When a C atom (bonded to 3 H and C) of intact adsorbed SiMe3(OEt) on dried amorphous SiO2, with strained, exposed Si and 1.4 free OH per nm² (coverage 0.69 per nm²) is calculated with PBEsol ΔSCF on r2SCAN+rVV10 geometries (remark: its lab check passed, but had no case like this; one small patch, and a learned potential made the glass; the surface is metastable, as it has a lower form), the C 1s XPS peak position on a binding-energy scale zeroed at the adsorbate-free surface's vacuum level and calibrated with one measured line is 290.98 eV.